InScY₂N₄ (Cmme); DFT (LDA) (remark: doubtful: it includes the strain energy of another functional's geometry); heat of formation: -1.79 eV per atom
Al₂CuRh (P4mm); DFT-PBEsol; heat of formation: -0.49 eV per atom
TlNa2 (P6/mmm); PET-OMAD-S (machine-learned potential); heat of formation: -0.09 eV per atom
lanthanum nickel carbide (Amm2); WC; heat of formation: -0.31 eV per atom
LaBiSc2O6 (P-3m1); DFT-PBE (remark: doubtful: it includes the strain energy of another functional's geometry); heat of formation: -2.90 eV per atom
Hf3TiC2N2 (P4mm); SCAN (remark: doubtful: it includes the strain energy of another functional's geometry); heat of formation: -1.55 eV per atom
Y2Cl3Br3 (Pm); PET-MAD-S 1.6 (machine-learned potential); heat of formation: -2.45 eV per atom
Au₂LiRb (P4/mmm); BLYP; heat of formation: -0.47 eV per atom
In3Ga2AlSb6 (Cm); PET-OMAD-S (machine-learned potential); heat of formation: -0.08 eV per atom
AlTi₃N (Pm3̄m); MACE-MPA-0 (machine-learned potential); heat of formation: -1.03 eV per atom
GeSiN₂ (R3m); DFT (LDA) (remark: doubtful: it includes the strain energy of another functional's geometry); heat of formation: -0.79 eV per atom
Na₂SeO (P6̄m2); DFT-PBE; heat of formation: -0.81 eV per atom
MnLa₂Ba₂O₆ (I4/mmm); DFT-PBE (remark: doubtful: it includes the strain energy of another functional's geometry); heat of formation: -2.72 eV per atom
barium carbonate (R32); DFT-PBE; heat of formation: -2.20 eV per atom [experimental value: BaCO3 (witherite, Pnma): formation enthalpy -1216.3 kJ/mol (298 K)]
FeNbTe4 (P2/m); rev-vdW-DF2; heat of formation: -0.19 eV per atom
ZnGaAlSe4 (I-4); SevenNet-0 (machine-learned potential); heat of formation: -0.75 eV per atom